Simulation summary

AlCaPdSi₂ (space group I4̄m2) by r2SCAN → PDOS(EF) of calcium 3d orbitals per eV per atom of Ca 0.23, PDOS(EF) of palladium 4d orbitals per eV per atom of Pd 0.16, PDOS(EF) of aluminum 3p orbitals per eV per atom of Al 0.087, PDOS(EF) of silicon 3p orbitals per eV per atom of Si 0.22
MnRuIr6 (space group P-6m2), 99Ru Mössbauer spectrum by r2SCAN → Ru Mössbauer isomer shift with respect to ruthenium metal -0.14 mm/s, Ru quadrupole coupling constant 0.04 mm/s, electric field gradient Vzz at Ru 0.50 ×10²¹ V/m², Ru quadrupolar asymmetry parameter ηQ 0.19
PdRuTi₂ (space group P4/mmm) by r2SCAN → dNN(Ti–Ru) 2.65 Å, dNN(Ti–Pd) 2.74 Å
KCuPd2F8 (space group P-1) by r2SCAN → dNN(Cu–F) 1.89 Å, dNN(Pd–F) 1.93 Å, dNN(K–F) 2.54 Å
Sr2Ag6ZnIn (space group C2/m) by r2SCAN → ρλ along the worst axis 29.6 ×10⁻¹⁶ Ω m²
CoIn₃ (space group Pnma) by r2SCAN → E_f 0.1 eV/atom
Ag₃BiCd₂O₆ (space group C2/m) by r2SCAN → average net Bader charge per Ag atom 0.53 e, average net Bader charge per Bi atom 2.54 e, average net Bader charge per Cd atom 1.33 e, average net Bader charge per O atom -1.13 e
Au₂BiNa₄P (space group Amm2) by r2SCAN → average electron effective mass 0.19 m0